Simulation summary

gas-phase reaction V(NtBu)(NH2)3 → V(NtBu)(NH2)2 + NH2 by a collision-limit estimate on PBE0-D3(BJ) (remark: not checked against measurements) -> log10 of an upper bound on the high-pressure rate constant in s⁻¹ (200 °C) -13.7, log10 of an upper bound on the high-pressure rate constant in s⁻¹ (300 °C) -8.0, log10 of an upper bound on the high-pressure rate constant in s⁻¹ (400 °C) -4.0
non-crystalline Ga-Zn oxide of metal composition Ga:Zn = 1:2, O atom (neighbours Zn at 1.87 Å (which has 4 O), Zn at 1.89 Å (4 O), Zn at 2.01 Å (3 O), Zn at 2.16 Å (4 O); 2.58 Å from the defect) at an O vacancy holding one H (charge -1; as H on metal; the missing O was bonded to 2 Ga and 1 Zn; nearest metals Ga at 1.6 Å, Ga at 1.7 Å, Zn at 2.1 Å, Zn at 2.6 Å and Zn at 3.5 Å) by LAK on r2SCAN geometries (remark: such values missed their lab check; a learned potential made the glass; metals trap two of the electrons, and in HSE06 such forms are almost never as stable as charge +1) -> quadrupole coupling C_Q of ¹⁷O 2.65 MHz, field-gradient asymmetry η 0.44
acetone adsorbed on bare α-MoO3(010), non-dissociative adsorption, θ = 0.77 nm⁻² by r2SCAN+rVV10 -> deformation energy of the surface 0.09 eV, deformation energy of the adsorbate 0.02 eV, interaction energy of the deformed adsorbate and surface -0.67 eV, nonlocal dispersion term of the adsorption energy -0.27 eV
theta-Al2O3 in C2/m, N on O's site, charge 0, spin 1/2, on the O site with 3 Al at a mean 1.79 Å, about Cs symmetry by DFT-HSE06 -> net spin on all the Al atoms 0.01 electrons, net spin on all the N atoms 0.85 electrons, net spin on all the O atoms 0.14 electrons
sinoite (Si2ON2), Si-site Pt (Pt_{Si}) by DFT-r2SCAN (remark: this charge state isn't settled) -> distance from the Pt atom to its nearest neighbour, N (charge -2) 2.00 Å, displacement of the Pt atom from the lattice site (charge -2) 0.62 Å
amorphous SiO2 with 4.1 OH/nm², reaction [C4H10O2Si]H* + Ru(EtCp)2 → [C4H10O2Si]Ru(EtCp)* + EtCpH (Ru(EtCp)2 = bis(ethylcyclopentadienyl)ruthenium) at a full inhibitor layer of butyltrihydroxysilane (bound by Si(nBu)(OH)3 + H* → SiC4H11O2* + H2O; 2.8 per nm²), less one molecule per cell,, supercell area 1.45 nm², p_gas = 10 Pa by transition-state theory on optB88-vdW//r2SCAN+rVV10 (remark: not checked against measurements; an unconfirmed saddle; one patch of a glass that a learned potential made; the slab has a lower form; with estimated vibrations) -> log10 of the rate constant of the reaction from the adsorbed state in s⁻¹ (250 °C) -8.3
AlN(10-10) with NH2 and H coadsorbed one per site on all first-layer Al and N atoms respectively, band of the bend of NH bonded to three Al (the lower in wavenumber of 2 such; one mode per cell) at the reacting site after the step N-H* + MoO2Cl2 → N-MoO2Cl* + HCl, lateral cell size 0.9 nm² by DFT-PBEsol (remark: not checked against measurements; the product may have lower forms; rough, from few k-points) -> infrared intensity (per cell, summed over both in-plane directions) 170 km/mol
anatase TiO2, Ti-site Ce (Ce_{Ti}) by DFT-r2SCAN -> unpaired electrons (charge +3) 1, unpaired electrons (charge +2) 0.0, unpaired electrons (charge 0) 0.0, local moment on the Ce atom (charge +3, in its PAW sphere) 0.00 μB
2H-WSe2 in P6_3/mmc, No. 194, W-site Bi (Bi_{W}) by r2SCAN+rVV10 (remark: this charge state isn't settled) -> distance from the Bi atom to its nearest neighbour, Se (charge +1) 2.72 Å, displacement of the Bi atom from the lattice site (charge +1) 0.09 Å, distance from the Bi atom to its nearest neighbour, Se (charge 0) 2.70 Å, displacement of the Bi atom from the lattice site (charge 0) 0.24 Å, distance from the Bi atom to its nearest neighbour, Se (charge -1) 2.72 Å, displacement of the Bi atom from the lattice site (charge -1) 0.25 Å
gas-phase reaction Ag(hfac)(PF3) → Ag(hfac) + PF3, hfac: hexafluoroacetylacetonato by PBE0-D3(BJ) -> Ag-P distance to the leaving ligand in the reactant 2.264 Å, total Wiberg-Mayer bond order to the leaving ligand 0.57, relaxed force constant of the bond that breaks 138 N/m, Bader charge on the leaving ligand in the reactant 0.17 e, electronic dissociation energy to unrelaxed fragments 120 kJ/mol
amorphous In-Zn oxide (In:Zn = 1:1), In atom (bonded to 5 O; 3.89 Å from the defect) at interstitial H (charge -1; as a hydroxyl; nearest metals In at 2.6 Å, In at 2.7 Å, In at 2.7 Å, Zn at 2.9 Å and Zn at 3.1 Å) by HSE06 on r2SCAN geometries (remark: such values missed their lab check, which had only other elements; a learned potential made the glass; metals trap two of the electrons, and in HSE06 such forms are almost never as stable as charge +1; includes a lasting rearrangement of the glass) -> quadrupole coupling C_Q of ¹¹⁵In -245 MHz
N vacancy near the interface of Si3N4 on the polar faces of Al0.25Ga0.75N, interface 2 between Al0.25Ga0.75N (N face, (000-1)) and amorphous Si3N4, 1.8 Å into the Si3N4, 3 Si nearest neighbours by TASK (remark: one site in one model; shallow levels aren't counted) -> stable charge with the Fermi level at the VBM of Al0.25Ga0.75N 3 e, stable charge with the Fermi level at the CBM of Al0.25Ga0.75N -1 e
amorphous oxide with a metal composition of In:Ga:Zn = 1:2:1, Ga atom (bonded to 4 O; to 5 O without the defect; 2.16 Å from the defect) at an O vacancy (charge +2; the missing O was bonded to 1 In and 2 Ga; nearest metals In at 1.8 Å, Ga at 1.9 Å, Ga at 2.2 Å, Ga at 3.5 Å and Zn at 3.7 Å) by HSE06 on r2SCAN geometries (remark: such values missed their lab check; a learned potential made the glass; includes a lasting rearrangement of the glass) -> quadrupole coupling C_Q of ⁷¹Ga -11.3 MHz
gaseous Hf(NEtMe)3⁻, singlet, anion of: tris(ethylmethylamido)hafnium by ωB97X-D3(BJ) (remark: more diffuse functions might bind the anion more) -> Hirshfeld charge on the Hf atom 0.18 e, Hirshfeld charge on each ethylmethylamido ligand -0.39 e
aqueous [Cu(C3H3O4)(H2O)4]⁺, square pyramidal, doublet, ligand bound by 1 carboxyl O, protonated at carboxyl O; ligand, in any protonation state: malonate by ωB97M-V/SMD//B3LYP-D4 with 12 explicit outer waters -> total intrinsic atomic orbital charge on the outer waters 0.36 e
amorphous oxide with a metal composition of In:Ga:Zn = 4:2:3, O vacancy (charge +1; the missing O was bonded to 1 In, 1 Ga and 1 Zn; nearest metals In at 1.5 Å, Zn at 2.1 Å, Zn at 2.8 Å, Ga at 3.2 Å and Ga at 3.4 Å) by DFT-r2SCAN (remark: not checked against measurements; a learned potential made the glass; this form is never the stable one in HSE06) -> standard deviation of the whole ESR pattern from In, Ga and H hyperfine splittings 567.7 mT, standard deviation of the whole ESR pattern from In, Ga and H hyperfine splittings (without the nucleus that adds most) 18.7 mT, participation ratio of the spin (as a share of a cell of about 170 atoms) 0.039